DFT results

Q: What does PBE give for 4H-SiC (starting from the P63mc structure)?
A: The ΔE (vs. R3m phase) is -0.08 meV per atom.